First-principles data

Within transition-state theory with Eckart tunneling on r2SCAN-D4//ωB97X-D3(BJ) (ωB97X-V for some structures), the gas-phase ligand-exchange reaction MoF5 + SiH(CH3)3 → MoHF4 + SiF(CH3)3 (remark: not checked against measurements) is found to have a log₁₀ of the rate coefficient in cm³ molecule⁻¹ s⁻¹ at 100 °C in the high-pressure limit of -16.6, a log₁₀ of the rate coefficient in cm³ molecule⁻¹ s⁻¹ at 200 °C in the high-pressure limit of -16.3, a log₁₀ of the rate coefficient in cm³ molecule⁻¹ s⁻¹ at 300 °C in the high-pressure limit of -16.1 and a log₁₀ of the rate coefficient in cm³ molecule⁻¹ s⁻¹ at 400 °C in the high-pressure limit of -15.9.